compound  symmetry  case  functional  remark  result
benitoite-type BaSi4O9  -  C_O defect, Wyckoff position 6k (0.4, 0.26, 0.25)  r2SCAN with HSE06 band edges  further charges may be stable  (+3/+4) thermodynamic transition level above the valence band edge 1.26 eV; (+3/+4) thermodynamic transition level below the conduction band edge 4.93 eV; (+2/+3) thermodynamic transition level above the valence band edge 1.78 eV; (+2/+3) thermodynamic transition level below the conduction band edge 4.41 eV; (0/+2) thermodynamic transition level above the valence band edge 1.85 eV; (0/+2) thermodynamic transition level below the conduction band edge 4.34 eV
In1.5Sc0.5Ge2O7  C2/m, No. 12  statistically disordered mixed crystal  r2SCAN meta-GGA  -  avg. NN spacing (Sc–O) 2.13 Å; avg. NN spacing (In–O) 2.18 Å
ZnGa2GeN4  I-42m, No. 121  Tm_Zn defect  HSE06 hybrid DFT  4f levels left out  (0/+1) thermodynamic transition level above the valence band edge 2.96 eV; (0/+1) thermodynamic transition level below the conduction band edge 0.03 eV
gadolinium iron boride (Gd5Fe2B6)  R-3m, No. 166  (01-12) surface plane, Gd-terminated, with GdB2 beneath  r2SCAN meta-GGA  -  WF 2.50 eV
AgGaTe1.5S0.5  I-42d  random alloy  HSE06 hybrid DFT  -  computed band gap 1.35 eV
BaZnAsF  P4/nmm, No. 129  K_Ba defect  HSE06 hybrid DFT  -  (−1/0) thermodynamic transition level above the valence band edge 0.04 eV; (−1/0) thermodynamic transition level below the conduction band edge 0.97 eV
iron ruthenium oxide (FeRuO4)  P21/c, No. 14  (1 0 -1) surface plane, terminated by 2 O, with FeRu beneath  r2SCAN meta-GGA  -  filled surface-state level above Ev 0.15 eV; tensile surface stress τ averaged over in-plane directions 1.0 N/m
bixbyite In2O3  Ia-3, No. 206  Ge_In-N_O pair  HSE06 hybrid DFT  the host may rearrange around Ge_In–N_O(+5); Ge_In–N_O(+5) may not be converged; shallow levels aren't counted  highest stable charge state 5 e
brannerite-type MgV2O6  -  v_V defect, in the growth environment that most promotes this defect  r2SCAN with HSE06 band edges  -  formation energy ΔEf with the Fermi level at the center of the bandgap 5.59 eV
theta-Al2O3  -  N_O-V_Al pair  HSE06 hybrid DFT  N_O–v_Al(+4) may not be converged; N_O–v_Al can rearrange into a lower defect; the host may rearrange around v_Al(+1)  complex binding energy (positive if bound) for N_O^+3 + V_Al^+1 -> (N_O-V_Al)^+4 6.42 eV
silver sulfide (Ag2S)  Cmcm, No. 63  (0 1 0) surface plane, S-terminated, with Ag beneath, from the bulk band edges  r2SCAN meta-GGA  -  IP 6.11 eV
ZnGeAsP  Cc, No. 9  (0 1 0) surface plane, ZnGeAsP-terminated, with ZnGeAsP beneath, from the bulk band edges  r2SCAN meta-GGA  -  IP 5.18 eV
As2Se3  P-1, No. 2  Ge_As defect, lattice site 2i, frac. coords [0.06, 0.13, 0.16]  r2SCAN+rVV10 with HSE06 band edges  further charges may be stable  (−1/0) thermodynamic transition level above the valence band edge 0.57 eV; (−1/0) thermodynamic transition level below the conduction band edge 1.33 eV
As2S3  P21/c, No. 14  -  HSE06 hybrid DFT  -  computed monolayer energy gap 3.19 eV
indium phosphide (InP)  -  S–vacancy pair moving on the P sublattice, charge state 0  HSE06 hybrid DFT  -  E_mig for 3D diffusion 2.23 eV; energy of the highest-lying transition state in which the impurity atom moves 1.67 eV
calcium silver zirconium fluoride (CaAg2ZrF8)  I-4, No. 82  (1 0 0) surface plane, F-terminated, with F and 2 F beneath  r2SCAN meta-GGA  -  outward relaxation of surface F atoms relative to the slab center -0.31 Å
indium oxide (InO)  I4/mmm, No. 139  F_O defect  HSE06 hybrid DFT  -  (0/+1) thermodynamic transition level above the valence band edge 1.61 eV; (0/+1) thermodynamic transition level below the conduction band edge 0.02 eV
silver zinc indium selenide (AgZnInSe3)  Cm, No. 8  Ag_Zn defect, in the growth environment that most promotes this defect  r2SCAN+rVV10 with HSE06 band edges  -  formation energy ΔEf with the Fermi level at the center of the bandgap 0.25 eV
GdYTi2O7  Fd-3m, No. 227  statistically disordered mixed crystal  r2SCAN meta-GGA  -  ΔEf -3.62 eV/atom
A-type Y2O3  P-3m1  N on O's site, site 1a at 0 0 0  HSE06 hybrid DFT  -  (+2/+3) thermodynamic transition level above the valence band edge 1.21 eV; (+2/+3) thermodynamic transition level below the conduction band edge 4.53 eV; (−1/0) thermodynamic transition level above the valence band edge 2.04 eV; (−1/0) thermodynamic transition level below the conduction band edge 3.71 eV
Na2BeSiO4  P21/c, No. 14  V_Na defect, Wyck. 4e, frac. coords 0.26 0.68 0.14, defect's lowest-energy growth limit  r2SCAN with HSE06 band edges  further charges may be stable  formation energy ΔEf with the Fermi level at the center of the bandgap 0.09 eV
wurtzite BeTe  -  Mg_Be defect  HSE06 hybrid DFT  -  (−2/0) thermodynamic transition level above the valence band edge 2.78 eV; (−2/0) thermodynamic transition level below the conduction band edge 0.13 eV
nickel niobium oxide (NiNb2O6)  Pbcn, No. 60  -  r2SCAN+U  -  nearest-neighbour bond length d(Nb–O) 1.81 Å; nearest-neighbour bond length d(Ni–O) 2.04 Å
La2Mg4IrPd intermetallic  Amm2, No. 38  (0 0 1) surface plane, La-terminated, with 2 Mg and Ir beneath  r2SCAN meta-GGA  -  WF 2.70 eV
MgZnTeSe  R3m, No. 160  V_Zn defect  HSE06 hybrid DFT  -  (−2/−1) thermodynamic transition level above the valence band edge 0.94 eV; (−2/−1) thermodynamic transition level below the conduction band edge 1.60 eV
osmium silicide (Os2Si3)  Pbcn, No. 60  self-trapped electron polaron  r2SCAN meta-GGA  no self-trapped carrier was found  self-trapping energy 0.00 eV
WO3  Pbcn  neutral W vacancy, W-rich  r2SCAN meta-GGA  -  energy of formation 13.73 eV
magnesium nickel oxide (Mg2NiO3)  Immm, No. 71  (1 0 3) surface plane, Mg2NiO3-terminated, with Mg2NiO3 beneath  r2SCAN+U  -  surface energy γ 1.11 J m-2
barium tin iodide (BaSn3I8)  R-3m, No. 166  -  r2SCAN+rVV10  -  area-normalized exfoliation energy 10.5 meV/Å^2; energy per atom required to isolate a layer from the bulk 65 meV/atom; exfoliation energy for a more favorable stacking order 10.7 meV/Å^2
BiPCl  C2/m, No. 12  -  r2SCAN+rVV10  -  closest P–P contact distance 2.15 Å; nearest-neighbour bond length d(Bi–P) 2.75 Å; nearest-neighbour bond length d(Bi–Cl) 2.93 Å
beta-Si3N4  P63/m  interstitial Mn  DD-RSH-CAM  further charges may be stable  no-phonon line energy for hole trapping by the defect in charge state +1 4.50 eV; E_rel (h⁺ capture at q = +1) 0.62 eV; average phonon energy ⟨ħω⟩ for hole trapping at a defect of charge +1 92 meV; Huang–Rhys factor S (lower bound, hole capture, q = +1) 6.7; crossing-point barrier for nonradiative multiphonon hole capture by the center in charge state +1 6.08 eV; free-to-bound emission peak (radiative hole capture, initial q = +1) 3.88 eV
alpha-Mg2SiO4  -  N_O defect, 4c position, (x, y, z) = (0.41, 0.25, 0.27), growth chemical potentials minimizing the defect's E_form  r2SCAN with HSE06 band edges  -  formation energy ΔEf with the Fermi level at the center of the bandgap 2.08 eV